DFT results

Task: estimate the LAK on r²SCAN geometries result for an O atom (bonded to 1 Ga and 3 Zn; 3.41 Å from the defect) at interstitial H (charge -1; as H on metal; nearest metals Zn at 1.7 Å, Zn at 1.7 Å, Zn at 3.2 Å, Ga at 3.3 Å and Ga at 3.3 Å) in amorphous gallium-zinc oxide (1:1 Ga:Zn) (remark: such values missed their lab check; a learned potential made the glass; usually not the lowest form at this charge).
Answer: ¹⁷O QCC (C_Q) -2.48 MHz

Task: estimate the r²SCAN with semicore states result for an In atom (bonded to 6 O at 2.08 to 2.31 Å) in amorphous mixed oxide of indium, gallium and zinc in the atomic proportions 3:2:1 (defect-free quenched configuration #5) (remark: such values missed their lab check, which had only other elements; a learned potential made the glass).
Answer: C_Q (e²qQ/h) of ¹¹⁵In 249 MHz

Q: What does r²SCAN on r²SCAN+rVV10 geometries give for the reaction Y-O + NH3 → Y-NH2 + H-O of one molecule with one Y-O bond in Y2Si2O7 in non-crystalline form (one representative scissile bond (2.3 Å), attacked Y centre bound to 7 O, leaving-group O bound to 4 Y at 98°, 105° and 125° to the scissile bond) (remark: the same calculation in r2SCAN+rVV10 missed its lab check on reaction energies; a learned potential made the glass; other bonds change too; the search is unsure in glasses with a metal; the attacked bond doesn't fully break)?
A: The ΔE_rxn (vs. free molecule + empty glass, negative = favourable) is 1.13 eV.

Q: What does r²SCAN+rVV10 give for the band of the O-H stretch of OH bonded to two Zn (one mode per cell) at the reacting site before the step O-H* + MoO2Cl2 → O-MoO2Cl* + HCl on amorphous InGaZnO4 with a surface OH density of 6.9 nm⁻² (slab model with a cell area of 1.2 nm²) (remark: not checked against measurements; one small patch, and a learned potential made the glass)?
A: The infrared band strength per cell for out-of-plane polarisation is 14 km/mol.

Q: What does r²SCAN molecular dynamics give for one impact of a neutral 25 eV H atom on F-bearing amorphous SiO2, rearranged (impacting along the normal, with in-plane distances of 0.56 Å from F (1.4 Å below the surface top) and 0.92 Å from Si (2.3 Å below the surface top), at 0 K) (remark: one trajectory, not a mean; a learned potential made the glass)?
A: The maximum depth d_max of H below the topmost host atom (negative above it) is 3.42 Å, the projectile–F d_min over the whole run is 0.68 Å, the projectile–O d_min over the whole run is 0.58 Å, the projectile–Si d_min over the whole run is 0.85 Å, the maximum recoil energy of any O target atom is 3.53 eV and the maximum recoil energy of any Si target atom is 1.54 eV.

Task: estimate the r²SCAN+rVV10 result for the reaction Ge-H* + WF6 → Ge-F* + WHF5 (ligand's swap with surface hydrogen) on H-terminated Ge(100)-(2×1) with one H per dimer atom (1.28 nm² simulation cell) (remark: not checked against measurements; a higher saddle may lie on the way).
Answer: Ea from the adsorbed state 0.97 eV, ETS relative to separated reactants 0.62 eV, barrier for the back reaction of the adsorbed products 0.21 eV and overall reaction barrier, maximum energy rise from any state to a subsequent state, including product desorption 1.64 eV

Task: estimate the r²SCAN on r²SCAN+rVV10 geometries result for intact adsorbed ZrCl4 on F-terminated amorphous HfO2 (6.7 F nm⁻²) (adsorption density 0.84 nm⁻²) (remark: one small patch, and a learned potential made the glass; the surface is metastable, as it has a lower form; a bond of the surface opens).
Answer: vacuum-level shift upon adsorption (vs. the adsorbate-free surface) 0.37 eV

Q: What does RPBE//r²SCAN+rVV10 give for the etch step HBr(g) → Br (on 1 Zr) + H (on 1 O) (HBr splitting its H-Br bond, starting over Zr and O) on hydroxylated monoclinic ZrO2(001), with 7.5 bridging OH per nm² (1.07 nm² cell) (remark: not checked against measurements)?
A: The E_rxn (product minus isolated reactants) is -0.68 eV.

Task: estimate the LAK on r²SCAN geometries result for a Ga atom (neighbours O at 1.82, 1.88, 1.89 and 1.89 Å; nearest metal Ga at 3.02 Å; 2.87 Å from the defect) at interstitial H (charge +1; as a hydroxyl; nearest metals Ga at 2.4 Å, Ga at 2.5 Å, Zn at 2.6 Å, Zn at 2.7 Å and Ga at 2.9 Å) in amorphous mixed oxide of indium, gallium and zinc in the atomic proportions 1:3:6 (remark: such values missed their lab check; a learned potential made the glass).
Answer: ⁷¹Ga QCC (C_Q) 9.8 MHz and electric field gradient asymmetry parameter 0.67

Q: What does r2SCAN give for F-43m ZnSe containing 6.9×10²⁰ cm⁻³ of Cl_Se defects (3.12% of Se sites) (periodically repeated neutral dopants, lattice constants fixed at the undoped r2SCAN values, no SOC) (remark: not checked against measurements; the sampled k-points may miss some valleys)?
A: The Fermi level referenced to the CBM in the charged, jellium-compensated undoped cell with as many conduction electrons is 1.167 eV.

Q: What does ωB97M-V with measured sublimation enthalpies and rev-vdW-DF2's formation energy of the solid give for the reaction Co(acac)3(g) + SiH4(g) → CoSi(s) + 9/2 C2H4(g) + 6 CO(g) + 7/2 H2(g) (acac: acetylacetonate) (remark: this method missed its lab check)?
A: The ΔH(298 K) of reaction is 6.30 eV.

Q: What does r²SCAN+rVV10//rev-vdW-DF2 give for the reaction NiCp(NO)* → Ni(Cp)* + NO* on Ni/Si-terminated NiSi(111) precovered with 5.2 CH3 per nm² (periodic surface cell of 1.16 square nanometres) (remark: the same calculation in rev-vdW-DF2 missed its lab check on clean surfaces' barriers; the layer rearranges into a higher form than its reference, and a lower one may exist)?
A: The transition-state energy referenced to the vapour-phase reactant is -0.91 eV and the transition-state energy relative to that on the clean surface, both referenced to the gas phase is 2.00 eV.

Q: What does rev-vdW-DF2 give for interstitial phosphorus just below the ruthenium (10-10) surface (areal phosphorus concentration 1.4 nm⁻², lowest-energy configuration with the atom 2.15–4.3 Å below the surface) (remark: this method missed its lab check on pure metals; metastable, as a structure with a displaced host atom lies over 1 eV lower)?
A: The incorporation energy of P with μ_P = E(PH3) − 3/2 E(H2) (gas-phase molecules, negative when exothermic) is 2.95 eV and the energy relative to adsorbed P is 5.61 eV.

Q: What does optB88-vdW//rev-vdW-DF2 give for CH2CC* dissociation to CH2* + C2* on Ni2Al3(10-11)-Al (remark: not checked against measurements)?
A: The ΔE_rxn (species adsorbed separately) is 0.14 eV.

Q: What does r²SCAN+rVV10 give for the reaction O2 → O* + O* (dissociative adsorption) on Co(0001) clean surface (0.84 nm² simulation cell) (remark: not checked against measurements)?
A: The adsorption energy before reaction, E(adsorbed) − E(separated) is -1.97 eV and the energy change on going from the separated reactants to the product is -5.40 eV.

Task: estimate the PBEsol result for the band of the antisymmetric Ga-N stretch of N bonded to three Ga and Si (mixed with the Ga-N stretch of N bonded to two C and Ga; the lower in wavenumber of 2 such; one mode per cell) at the reacting site after the step SiMe3(NMe2) → SiMe3* + NMe2* on GaN(10-10), clean surface (slab model with a cell area of 1.0 nm²) (remark: the product may have lower forms).
Answer: harmonic vibrational frequency 523 cm^-1